Simulation summary

| Crystal | Case | Theory | Remark | Shortest pseudocubic lattice parameter [angstrom] | Middle pseudocubic lattice parameter [angstrom] | Length of the longest pseudocubic cell edge [angstrom] |
|---|---|---|---|---|---|---|
| P21/c HfO2 co-doped with 12.5% Y and 6.25% Si on the cation sublattice, charge-compensated by vacancies on 3.12% of O sites | fully relaxed, single Hf26Y4Si2O62 SQS | r2SCAN | not checked against measurements | 5.190 | 5.210 | 5.300 |
| Ca-substituted polar orthorhombic HfO2 with Ca on 3.12% of cation sites and 1.56% of the O sites vacant to compensate it | in-plane lattice fixed to the polar phase's (111) plane at +3% biaxial strain, most stable orientation of this phase, one Hf31CaO63 special quasirandom structure | r2SCAN+rVV10 | not checked against measurements | 5.086 | 5.108 | 5.303 |
| In/Nb co-doped tetragonal ZrO2 (P42/nmc) with 3.12% In and 3.12% Nb on the cation sites | fully relaxed, single Zr30InNbO64 SQS | HSE06 | not checked against measurements | 5.074 | 5.075 | 5.214 |
| Ga-substituted Pbca Hf0.5Zr0.5O2 (antipolar orthorhombic), Ga/(all cations) = 6.25%, compensating O vacancy site fraction = 1.56% | in-plane lattice fixed to the polar phase's (001) plane at -3% biaxial strain, most stable orientation of this phase, one Hf15Zr15Ga2O63 special quasirandom structure | PBEsol | not checked against measurements | 4.872 | 5.078 | 5.261 |
| non-polar orthorhombic (Pbcn) HfO2 with Lu on 6.25% of the cation sites and Nb on 6.25% of the cation sites | stress-free, one quasi-random Hf28Lu2Nb2O64 cell | PBEsol | not checked against measurements | 4.910 | 5.201 | 5.722 |
| tetragonal (P42/nmc) HfO2 with C on 6.25% of the cation sites | stress-free, one quasi-random Hf30C2O64 cell | LDA | not checked against measurements; the tetragonal cell is distorted, and is tetragonal only on average | 4.998 | 5.052 | 5.104 |
| P42/nmc-phase Hf0.5Zr0.5O2 whose cation sites are 3.12% Mg and whose O sites are 1.56% vacant, the vacancies compensating the dopant | in-plane lattice fixed to the polar phase's (111) plane at +1% biaxial strain, most stable orientation of this phase, one Zr16Hf15MgO63 special quasirandom structure | PBEsol | not checked against measurements; the tetragonal cell is distorted, and is tetragonal only on average | 5.063 | 5.082 | 5.174 |
| tetragonal P42/nmc HfO2 co-doped with Nb on 12.5% of cation sites and N on 6.25% of anion sites | fully relaxed, single Hf28Nb4O60N4 SQS | PBEsol | not checked against measurements | 5.043 | 5.052 | 5.189 |
| tetragonal (P42/nmc) ZrO2 with Ce on 6.25% of the cation sites | clamped to the polar phase's (111) plane at +3% biaxial strain, in its own lowest orientation, one quasi-random Zr30Ce2O64 cell | LDA | not checked against measurements; the tetragonal cell is distorted, and is tetragonal only on average | 5.088 | 5.135 | 5.215 |
| monoclinic HfO2, space group P21/c, doped with gadolinium (6.25% of cation sites) and containing 1.56% compensating oxygen vacancies | in-plane lattice fixed to the polar phase's (111) plane at 0% biaxial strain, most stable orientation of this phase, one Hf30Gd2O63 special quasirandom structure | r2SCAN+rVV10 | not checked against measurements; the monoclinic phase is strongly distorted | 5.082 | 5.176 | 5.375 |
| non-polar orthorhombic (Pbcn) HfO2 with Zr on 50% of the cation sites, with the dopants filling adjacent cation planes in turn, normal to the polar phase's b axis | Hf16Zr16O64 supercell, cell shape and volume relaxed to zero stress | PBEsol | - | 4.945 | 5.199 | 5.696 |
| antipolar orthorhombic (Pbca) HfO2 with Ce on 37.5% of the cation sites | stress-free, one quasi-random Hf20Ce12O64 cell | PBEsol | - | 5.194 | 5.204 | 5.307 |